Relaxed structures from a DFT study of interstitial Ni at the Ga core of the 90° Shockley partial in GaAs (F-43m)

They can include metastable forms and reference structures, such as a clean host or a free molecule. Learned potentials proposed many of the starting structures, and made any amorphous part.

The defect in the dipole's cell (As288Ga288Ni, charge +1, net moment 1 μB), relaxed in r2SCAN:
577
Lattice="19.6274 -19.6999 0.0151 21.968 19.6999 -0.0305 0 0 16.0337" pbc="T T T"
As 20.429 -16.823 0.012
Ga 22.717 -15.991 0.016
As 15.68 -13.531 0.01
As 22.621 -13.536 0.011
Ga 18.001 -12.709 0.012
Ga 24.9 -12.673 0.008
As 10.981 -10.254 0.021
As 17.97 -10.249 0.007
As 24.877 -10.232 0.002
Ga 20.289 -9.433 0.006
As 20.325 -6.975 0.003
As 27.201 -6.989 -0.001
Ga 22.642 -6.151 0.001
Ga 29.505 -6.2 0.019
Ga 8.596 -6.126 0.016
As 8.507 -3.665 0.019
As 22.765 -3.691 -0.004
As 29.562 -3.743 0.011
Ga 3.807 -2.865 0.015
Ga 1.099 0.418 0.023
As 35.445 2.827 0.003
As 7.625 2.904 -0.007
As 21.144 2.873 -0.008
As 14.359 3.002 -0.003
Ga 23.476 3.71 -0.009
Ga 37.756 3.712 -0.012
Ga 16.655 3.756 -0.003
As 30.602 6.106 0.03
As 16.713 6.19 0.005
As 23.584 6.165 -0.004
Ga 12.142 6.994 -0.012
Ga 19.009 6.994 -0.003
Ga 25.914 6.978 0.001
Ga 32.939 6.957 -0.001
As 12.135 9.42 -0.007
As 19.025 9.44 0.002
As 25.948 9.439 -0.002
Ga 14.433 10.211 0.028
Ga 21.322 10.266 -0.007
Ga 28.274 10.259 0.01
As 21.281 12.721 -0.01
As 28.246 12.725 -0.006
Ga 16.689 13.467 -0.009
Ga 23.583 13.544 -0.013
As 23.472 16 -0.022
Ga 18.848 16.8 -0.02
As 3.442 -0.414 0.08
Ga 7.855 0.439 0.062
Ga 13.885 0.592 0.125
Ga 30.587 3.62 0.084
As 14.405 12.648 0.069
Ga 31.872 -3.015 0.215
As 32.429 -0.626 0.724
Ga 11.451 0.614 1.485
As 34.722 -0.615 1.741
Ga 12.18 -6.083 1.949
As 12.251 -3.601 1.871
As 28.79 -0.475 1.947
Ga 24.329 0.427 1.929
As 16.981 -16.815 2.012
Ga 19.284 -15.983 2.018
As 19.169 -13.531 2.013
As 26.041 -13.496 1.998
Ga 14.472 -12.746 2.016
Ga 21.474 -12.712 2.014
As 14.468 -10.264 2.009
As 21.439 -10.258 2.008
As 28.303 -10.243 1.998
Ga 30.615 -9.501 2.006
Ga 9.816 -9.397 2.03
Ga 16.802 -9.435 2.013
Ga 23.74 -9.431 2.01
As 30.606 -7.076 2.01
As 16.843 -6.966 2.014
As 23.769 -6.979 2.004
As 9.826 -6.905 2.017
Ga 19.18 -6.153 2.008
Ga 26.074 -6.174 2.001
As 5.023 -3.668 2.027
As 19.308 -3.692 2.01
As 26.167 -3.717 1.996
Ga 35.105 -3.034 2.008
Ga 21.646 -2.858 1.997
Ga 28.47 -2.932 2.012
Ga 14.678 -2.817 1.967
As 15.121 -0.382 1.999
As 21.973 -0.41 1.978
Ga 17.449 0.422 1.99
Ga 39.269 0.433 1.972
As 4.235 2.875 2.004
As 17.715 2.873 2.001
As 24.638 2.874 1.984
As 10.942 2.979 1.962
Ga 34.155 3.574 2.008
Ga 20.024 3.701 1.998
Ga 27.01 3.671 1.996
Ga 6.483 3.767 1.98
Ga 13.216 3.815 1.983
As 27.088 6.14 1.999
As 34.102 6.074 1.995
As 13.269 6.234 2.007
As 20.129 6.156 2.002
Ga 29.436 6.942 2.04
Ga 8.693 7.032 1.968
Ga 15.576 6.986 2.011
Ga 22.438 6.989 2.001
As 15.581 9.42 2.027
As 22.473 9.447 2
As 29.462 9.43 2.014
Ga 17.872 10.242 2.007
Ga 24.788 10.272 2
As 17.831 12.689 2.007
As 24.761 12.733 1.995
Ga 20.116 13.524 1.996
Ga 27.079 13.569 2.001
As 20.003 15.978 1.983
Ga 22.282 16.817 1.981
As 21.955 19.273 1.986
Ga 32.891 -6.299 2.116
Ga 7.343 -2.794 2.062
Ga 4.636 0.427 2.069
As 31.708 2.773 2.137
As 32.854 -3.869 2.24
As 7.025 -0.337 2.207
Ga 31.034 0.398 2.453
As 11.782 -0.396 3.698
Ga 11.171 -2.796 3.917
As 38.073 -0.429 3.914
Ga 27.645 0.406 3.901
Ga 35.69 0.416 3.879
As 20.437 -16.823 4.02
Ga 22.727 -15.991 4.027
As 15.677 -13.543 4.015
As 22.616 -13.542 4.019
Ga 17.999 -12.717 4.016
Ga 24.904 -12.716 4.018
As 10.982 -10.264 4.027
As 17.972 -10.259 4.012
As 24.864 -10.271 4.013
Ga 27.156 -9.47 4.008
Ga 13.307 -9.397 4.007
Ga 20.291 -9.44 4.012
As 20.329 -6.983 4.007
As 27.157 -7.04 4.009
As 13.328 -6.909 3.987
Ga 29.467 -6.331 4.014
Ga 22.642 -6.154 4.006
Ga 15.682 -6.11 4.011
Ga 8.67 -6.013 4.028
As 29.46 -3.917 4.001
As 36.236 -3.766 4.031
As 22.761 -3.698 3.999
As 15.779 -3.638 4.016
As 8.688 -3.501 4.032
Ga 3.781 -2.877 4.02
Ga 25.076 -2.877 3.997
Ga 18.162 -2.847 4.007
As 3.438 -0.422 4.021
As 18.489 -0.401 4.037
As 25.347 -0.423 3.969
Ga 1.121 0.423 3.996
Ga 14.075 0.426 4.042
Ga 20.852 0.423 4.001
As 28.149 2.829 4.023
As 14.291 2.887 3.97
As 21.153 2.872 3.998
As 35.415 2.859 3.996
As 7.566 3.01 4.007
Ga 16.592 3.694 4.003
Ga 23.487 3.704 3.992
Ga 37.753 3.7 3.979
Ga 9.835 3.848 3.987
As 16.684 6.145 4.013
As 23.596 6.165 3.999
As 9.839 6.266 3.967
Ga 32.941 6.943 4.008
Ga 12.138 7.025 4.01
Ga 18.985 6.966 4.005
Ga 25.927 6.988 4.001
As 12.131 9.45 4.012
As 19.013 9.417 4.007
As 25.969 9.458 4
Ga 14.441 10.198 4.039
Ga 21.31 10.253 4.004
Ga 28.3 10.298 4.01
As 21.272 12.708 4
As 28.304 12.783 3.999
Ga 16.689 13.484 4.019
Ga 23.573 13.533 3.996
As 23.454 15.987 3.987
Ga 18.85 16.819 3.98
Ga 30.57 3.612 4.132
As 30.596 6.098 4.072
As 14.423 12.626 4.079
Ga 31.668 -3.042 4.243
Ga 8.062 0.621 4.29
As 31.153 -0.638 4.77
Ga 10.291 0.611 5.338
As 28.85 -0.622 5.76
As 34.775 -0.48 5.927
Ga 39.247 0.421 5.929
As 10.943 2.926 5.927
As 16.958 -16.824 6.017
Ga 19.27 -15.995 6.022
As 19.16 -13.54 6.023
As 26.041 -13.499 6.036
Ga 14.51 -12.705 6.02
Ga 21.468 -12.722 6.025
As 21.431 -10.267 6.02
As 14.487 -10.238 6.007
As 28.306 -10.248 6.014
Ga 30.61 -9.48 6.034
Ga 9.817 -9.398 6.03
Ga 16.817 -9.422 6.012
Ga 23.732 -9.443 6.015
As 30.603 -7.052 6.04
As 16.854 -6.961 6.003
As 23.756 -6.994 6.014
As 9.827 -6.905 6.029
Ga 26.06 -6.204 6.016
Ga 12.175 -6.063 6.008
Ga 19.188 -6.15 6.007
As 26.128 -3.758 6.011
As 4.997 -3.7 6.015
As 19.316 -3.694 5.999
As 12.23 -3.572 6.007
Ga 28.425 -3.026 5.986
Ga 21.652 -2.861 6.002
Ga 35.078 -2.943 6.018
Ga 7.3 -2.811 6.02
Ga 14.643 -2.786 6.045
As 21.974 -0.414 5.999
Ga 24.298 0.439 5.987
As 4.226 2.878 6.021
As 17.701 2.867 6.009
As 24.62 2.883 6.004
Ga 13.231 3.727 5.984
Ga 20.019 3.692 6.001
Ga 26.976 3.699 5.999
Ga 34.234 3.691 6.038
Ga 6.485 3.763 6.033
As 20.125 6.15 6.007
As 13.259 6.171 5.996
As 27.077 6.16 6.012
As 34.155 6.153 6.011
Ga 8.7 7.019 5.989
Ga 15.558 6.964 6.019
Ga 22.437 6.978 6.003
Ga 29.421 6.972 6.048
As 15.576 9.404 6.039
As 22.47 9.436 6.006
As 29.456 9.449 6.022
Ga 17.871 10.224 6.012
Ga 24.784 10.258 6.004
As 17.839 12.669 6.01
As 24.75 12.717 5.999
Ga 20.117 13.53 6.002
Ga 27.065 13.545 5.998
As 20.004 15.988 5.989
Ga 22.286 16.827 5.99
As 21.972 19.286 5.967
Ga 32.899 -6.289 6.093
As 6.747 -0.399 6.094
Ga 4.465 0.417 6.057
Ga 17.336 0.423 6.056
As 32.866 -3.856 6.173
As 14.945 -0.335 6.177
As 31.908 2.825 6.151
Ga 32.549 0.443 6.46
As 10.187 -0.401 7.628
Ga 10.811 -2.787 7.912
As 25.504 -0.419 7.929
Ga 27.898 0.42 7.894
Ga 35.928 0.392 7.882
Ga 9.868 3.774 7.941
As 20.427 -16.825 8.03
Ga 22.716 -15.993 8.033
As 15.68 -13.532 8.028
As 22.622 -13.537 8.03
Ga 18.001 -12.709 8.028
Ga 24.903 -12.677 8.027
As 10.981 -10.253 8.038
As 17.97 -10.249 8.022
As 24.878 -10.235 8.023
Ga 13.315 -9.42 8.013
Ga 20.289 -9.432 8.022
Ga 27.182 -9.439 8.021
As 20.325 -6.974 8.017
As 27.201 -6.992 8.023
As 13.357 -6.947 7.988
Ga 22.642 -6.15 8.017
Ga 29.504 -6.2 8.037
Ga 8.593 -6.122 8.034
Ga 15.705 -6.141 8.011
As 36.227 -3.794 8.005
As 8.5 -3.665 8.034
As 15.833 -3.683 8.002
As 22.764 -3.69 8.011
As 29.561 -3.743 8.029
Ga 3.807 -2.866 8.032
Ga 18.194 -2.867 8.008
Ga 25.084 -2.861 8.007
As 18.541 -0.423 8.001
As 38.223 -0.436 7.966
Ga 1.101 0.417 8.04
Ga 20.86 0.425 7.991
As 35.444 2.827 8.02
As 7.628 2.879 8.006
As 21.146 2.873 8.008
As 28.185 2.858 7.981
As 14.368 3.005 8.008
Ga 23.476 3.71 8.007
Ga 37.756 3.711 8.006
Ga 16.65 3.757 8.013
As 30.602 6.106 8.047
As 9.843 6.205 7.977
As 16.715 6.19 8.022
As 23.584 6.164 8.012
Ga 12.139 6.985 7.998
Ga 19.009 6.995 8.013
Ga 25.914 6.977 8.017
Ga 32.939 6.958 8.016
As 12.134 9.414 8.007
As 19.025 9.44 8.019
As 25.948 9.438 8.014
Ga 14.43 10.208 8.043
Ga 21.322 10.267 8.01
Ga 28.273 10.259 8.027
As 21.281 12.721 8.007
As 28.245 12.724 8.011
Ga 16.688 13.465 8.007
Ga 23.583 13.544 8.004
As 23.471 15.999 7.995
Ga 18.848 16.8 7.996
As 3.444 -0.416 8.096
Ga 7.904 0.4 8.075
Ga 30.586 3.621 8.101
As 14.404 12.645 8.085
Ga 31.871 -3.016 8.232
Ga 13.902 0.621 8.257
As 32.428 -0.626 8.741
Ga 11.657 0.592 9.279
As 34.721 -0.616 9.758
As 12.243 -3.576 9.864
Ga 24.335 0.429 9.942
As 10.991 2.909 9.905
As 16.98 -16.816 10.03
Ga 19.283 -15.983 10.035
As 19.168 -13.531 10.03
As 26.048 -13.508 10.016
Ga 14.472 -12.745 10.033
Ga 21.473 -12.711 10.029
As 14.468 -10.263 10.025
As 21.438 -10.257 10.025
As 28.31 -10.272 10.019
Ga 30.614 -9.506 10.02
Ga 9.817 -9.392 10.046
Ga 16.802 -9.435 10.028
Ga 23.739 -9.43 10.027
As 30.604 -7.08 10.026
As 16.844 -6.968 10.027
As 23.768 -6.978 10.021
As 9.829 -6.9 10.032
Ga 19.18 -6.153 10.023
Ga 26.072 -6.172 10.02
Ga 12.18 -6.059 9.956
As 5.022 -3.671 10.044
As 19.311 -3.693 10.022
As 26.165 -3.715 10.013
Ga 35.104 -3.035 10.024
Ga 21.647 -2.857 10.012
Ga 28.469 -2.931 10.029
Ga 14.686 -2.809 9.985
As 28.788 -0.474 9.963
As 15.22 -0.396 10.047
As 21.983 -0.409 9.987
Ga 17.511 0.416 10.03
Ga 39.269 0.432 9.989
As 4.234 2.871 10.021
As 17.724 2.872 10.015
As 24.64 2.876 10.001
Ga 34.154 3.574 10.025
Ga 20.027 3.703 10.016
Ga 27.011 3.672 10.012
Ga 6.484 3.753 9.977
Ga 13.225 3.826 9.988
As 27.09 6.141 10.016
As 34.101 6.075 10.011
As 13.275 6.241 10.019
As 20.132 6.157 10.017
Ga 8.712 6.993 9.987
Ga 15.58 6.989 10.026
Ga 22.44 6.99 10.017
As 15.583 9.423 10.042
As 22.474 9.447 10.017
As 29.463 9.432 10.031
Ga 17.873 10.243 10.024
Ga 24.788 10.272 10.017
As 17.832 12.69 10.023
As 24.761 12.733 10.012
Ga 20.117 13.525 10.013
Ga 27.078 13.567 10.018
As 20.003 15.978 10
Ga 22.283 16.817 9.998
As 21.955 19.273 10.003
Ga 32.889 -6.302 10.132
Ga 7.342 -2.801 10.08
Ga 4.639 0.423 10.084
Ga 29.437 6.944 10.057
As 7.025 -0.346 10.216
As 31.708 2.773 10.154
As 32.853 -3.872 10.256
Ga 31.032 0.398 10.469
As 11.782 -0.381 11.604
Ga 11.189 -2.766 11.924
As 38.073 -0.429 11.931
Ga 27.645 0.407 11.918
Ga 35.69 0.416 11.896
Ga 9.849 3.744 11.911
As 20.437 -16.822 12.037
Ga 22.727 -15.99 12.041
As 15.676 -13.543 12.032
As 22.616 -13.541 12.034
Ga 17.998 -12.717 12.032
Ga 24.905 -12.718 12.028
As 10.982 -10.263 12.042
As 17.971 -10.258 12.029
As 24.864 -10.273 12.027
Ga 27.16 -9.479 12.019
Ga 13.306 -9.392 12.021
Ga 20.289 -9.439 12.028
As 20.328 -6.982 12.024
As 27.158 -7.046 12.023
As 13.327 -6.903 11.995
Ga 29.466 -6.334 12.029
Ga 22.64 -6.152 12.023
Ga 15.685 -6.117 12.027
Ga 8.673 -6.009 12.043
As 29.459 -3.919 12.017
As 36.235 -3.767 12.048
As 15.789 -3.651 12.027
As 22.76 -3.696 12.016
As 8.7 -3.498 12.046
Ga 3.782 -2.879 12.036
Ga 18.171 -2.852 12.023
Ga 25.075 -2.873 12.013
As 3.438 -0.424 12.035
As 25.346 -0.42 11.987
Ga 1.12 0.423 12.012
Ga 14.072 0.404 12.031
Ga 20.892 0.424 12.024
As 28.149 2.83 12.04
As 14.294 2.878 11.976
As 21.16 2.875 12.015
As 35.415 2.858 12.013
As 7.559 2.992 12.02
Ga 16.592 3.691 12.013
Ga 23.492 3.707 12.009
Ga 37.753 3.7 11.996
As 16.687 6.144 12.027
As 9.861 6.19 11.985
As 23.599 6.168 12.016
Ga 32.941 6.944 12.025
Ga 12.14 7.02 12.018
Ga 18.988 6.966 12.02
Ga 25.929 6.99 12.017
As 12.126 9.444 12.027
As 19.014 9.417 12.023
As 25.971 9.459 12.017
Ga 21.311 10.253 12.021
Ga 28.302 10.3 12.026
As 21.272 12.708 12.016
As 28.306 12.785 12.016
Ga 16.687 13.482 12.035
Ga 23.573 13.533 12.013
As 23.454 15.987 12.004
Ga 18.849 16.819 11.997
As 18.55 -0.41 12.061
Ga 30.57 3.612 12.149
As 30.597 6.099 12.089
Ga 14.438 10.195 12.054
As 14.421 12.623 12.095
Ga 31.668 -3.043 12.259
Ga 8.017 0.608 12.311
As 31.152 -0.639 12.787
Ga 10.291 0.552 13.26
As 28.85 -0.622 13.777
As 34.775 -0.48 13.943
Ga 39.246 0.421 13.945
As 16.958 -16.824 14.034
Ga 19.27 -15.995 14.039
As 19.159 -13.54 14.04
As 26.041 -13.495 14.048
Ga 14.509 -12.703 14.036
Ga 21.466 -12.721 14.04
As 21.43 -10.266 14.035
As 28.31 -10.263 14.021
As 14.486 -10.236 14.021
Ga 30.61 -9.483 14.049
Ga 9.819 -9.397 14.046
Ga 16.817 -9.424 14.031
Ga 23.731 -9.442 14.029
As 16.855 -6.964 14.022
As 23.755 -6.993 14.029
As 9.831 -6.904 14.044
Ga 19.189 -6.152 14.027
Ga 26.059 -6.203 14.028
Ga 12.179 -6.062 14.02
As 26.127 -3.757 14.026
As 5 -3.7 14.033
As 19.319 -3.696 14.019
As 12.242 -3.57 14.015
Ga 28.425 -3.026 14.002
Ga 21.655 -2.861 14.022
Ga 35.077 -2.944 14.034
Ga 7.309 -2.824 14.032
As 21.987 -0.415 14.029
Ga 24.307 0.44 14.012
As 4.229 2.881 14.035
As 17.704 2.87 14.022
As 24.622 2.885 14.023
As 10.971 2.989 13.978
Ga 20.022 3.694 14.017
Ga 26.978 3.7 14.017
Ga 6.486 3.772 14.047
Ga 13.28 3.775 13.987
As 13.272 6.207 14.013
As 20.127 6.151 14.024
As 27.078 6.161 14.029
As 34.155 6.153 14.028
Ga 8.708 6.999 13.989
Ga 15.575 6.98 14.033
Ga 22.439 6.98 14.02
As 22.471 9.437 14.023
As 29.458 9.45 14.039
Ga 17.876 10.23 14.027
Ga 24.786 10.258 14.021
As 17.842 12.673 14.027
As 24.752 12.717 14.016
Ga 20.119 13.533 14.018
Ga 27.067 13.545 14.014
As 20.005 15.99 14.006
Ga 22.287 16.828 14.007
As 21.972 19.287 13.983
As 30.603 -7.054 14.056
Ga 32.898 -6.29 14.109
Ga 14.659 -2.801 14.053
As 6.735 -0.409 14.12
As 15 -0.355 14.14
Ga 4.453 0.42 14.072
Ga 17.378 0.422 14.052
Ga 34.234 3.691 14.055
Ga 29.422 6.973 14.065
As 15.581 9.416 14.056
As 32.866 -3.857 14.189
As 31.908 2.825 14.168
Ga 32.549 0.443 14.476
Ni 11.753 1.131 15.212
As 10.13 -0.484 15.679
Ga 27.9 0.419 15.913
Ga 35.928 0.392 15.898
Ga 13.315 -9.422 16.03
Ga 27.182 -9.436 16.025
As 13.357 -6.948 16.005
Ga 15.706 -6.144 16.03
As 36.227 -3.793 16.021
As 15.834 -3.686 16.022
Ga 18.195 -2.869 16.027
Ga 25.085 -2.862 16.025
Ga 10.849 -2.847 15.954
As 18.532 -0.424 16.024
As 25.507 -0.421 15.952
As 38.224 -0.436 15.983
Ga 20.856 0.425 16.015
As 28.186 2.858 15.998
Ga 9.86 3.813 15.997
As 9.838 6.236 16.003
